{"formula": "monoclinic hafnium(IV) oxide", "case": "La substituting for Hf neighboring Y substituting for Hf, charge -1, spin 1/2, about C1 symmetry, nucleus: Hf with 7 O at 2.01 to 2.33 Å, 2.06 Å from the atom with the most spin", "xc": "hybrid DFT (HSE06)", "remark": "this charge is never the stable one; the isotropic part lacks core polarization", "¹⁷⁷Hf isotropic hyperfine parameter a_iso [MHz]": -25.3, "¹⁷⁷Hf dipolar HFC A_dip (A∥ = A_iso + 2A_dip) [MHz]": -1.07}
{"formula": "HfSiO4", "sg": "I41/amd", "case": "Cu on Hf's site, charge 0, spin 3/2, about Cs symmetry, nucleus: Hf with 8 O at 2.08 to 2.27 Å, 3.85 Å from the atom with the most spin", "xc": "DD-PBE0 on HSE06 geometries", "remark": "hardly checked against measurements for such a metal; a lower, rearranged state exists; the ground state is unsure; the isotropic part lacks core polarization", "¹⁷⁷Hf isotropic hyperfine parameter a_iso [MHz]": -5.80, "¹⁷⁷Hf dipolar HFC A_dip (A∥ = A_iso + 2A_dip) [MHz]": -0.16}
{"formula": "HfZrO4", "sg": "Pc", "case": "La on Hf's site next to Y on Hf's site, polar orthorhombic phase, Hf and Zr in alternate (001) planes, charge -1, spin 1/2, about C1 symmetry, nucleus: Hf with 7 O at 2.05 to 2.19 Å, 3.12 Å from the atom with the most spin", "xc": "hybrid DFT (HSE06)", "remark": "this charge is never the stable one; the isotropic part lacks core polarization", "¹⁷⁷Hf isotropic hyperfine parameter a_iso [MHz]": -7.77, "¹⁷⁷Hf dipolar HFC A_dip (A∥ = A_iso + 2A_dip) [MHz]": -0.27}
{"formula": "bixbyite diindium trioxide", "case": "Hf substituting for In neighboring a vacancy on the In sublattice, charge -1, spin 1/2, on the In site with 6 O at a mean 2.18 Å and the In site with 6 O at a mean 2.19 Å, about C1 symmetry, nucleus: Hf with 6 O at 1.97 to 2.24 Å, part of the defect, 5.39 Å from the atom with the most spin", "xc": "hybrid DFT (HSE06)", "remark": "this charge is never the stable one; the isotropic part lacks core polarization", "¹⁷⁷Hf isotropic hyperfine parameter a_iso [MHz]": -0.03, "¹⁷⁷Hf dipolar HFC A_dip (A∥ = A_iso + 2A_dip) [MHz]": 0.02}
{"formula": "aluminium nitride", "case": "Hf substituting for Al neighboring a vacancy on the N sublattice, charge 0, spin 1, about Cs symmetry, nucleus: Hf with 4 N at 2.07 to 2.90 Å, part of the defect and with the most spin", "xc": "PBEsol on HSE06 geometries", "remark": "hardly checked against measurements for such a metal; the orbital term is left out, and may be large; the isotropic part lacks core polarization", "¹⁷⁷Hf isotropic hyperfine parameter a_iso [MHz]": 14.8, "¹⁷⁷Hf dipolar HFC A_dip (A∥ = A_iso + 2A_dip) [MHz]": 7.29}
{"formula": "hexagonal La2O3", "sg": "P-3m1", "case": "Hf on La's site next to Zr on La's site, charge +1, spin 1/2, about Cs symmetry, nucleus: Hf with 6 O at 2.12 to 2.14 Å, part of the defect, 4.0 Å from the atom with the most spin", "xc": "PBEsol on HSE06 geometries", "remark": "this charge is never the stable one; the isotropic part lacks core polarization", "¹⁷⁷Hf isotropic hyperfine parameter a_iso [MHz]": 19.2, "¹⁷⁷Hf dipolar HFC A_dip (A∥ = A_iso + 2A_dip) [MHz]": 0.55}
{"formula": "monoclinic zirconium(IV) oxide", "case": "Hf substituting for Zr neighboring La substituting for Zr, charge 0, spin 1/2, about C1 symmetry, nucleus: Hf with 7 O at 2.02 to 2.50 Å, part of the defect, 2.04 Å from the atom with the most spin", "xc": "DD-PBE0 on HSE06 geometries", "remark": "a lower, rearranged state exists; the isotropic part lacks core polarization", "¹⁷⁷Hf isotropic hyperfine parameter a_iso [MHz]": -20.5, "¹⁷⁷Hf dipolar HFC A_dip (A∥ = A_iso + 2A_dip) [MHz]": -0.85}